Computed values

Within PBEsol, Bi$_2$Sb$_4$As$_3$Se$_3$ (P$\bar{1}$) is found to have an E$_f$ of -0.06 eV/atom.

RbCs2As (Fm-3m) was studied in SevenNet-l3i5 (machine-learned potential), where its bulk modulus B equals 10 GPa.

Within PBEsol, Ba8Cu3Au (C2/m) is found to have an E$_f$ of -0.09 eV/atom.

PdPtAgGa (I4/mmm) (+2% (001) biaxial strain, out-of-plane dimension fixed) was studied in HSE06, where its computed band gap equals 0.00 eV.